Simulation summary

[r2SCAN meta-GGA] Ca2MgH4Te (P4/mmm, tetragonal): net magnetization = 0.00 μB per atom
[r2SCAN+rVV10] NaSbO2(OH)2 (P2_12_12, orthorhombic): calculated direct gap E_g^dir = 3.15 eV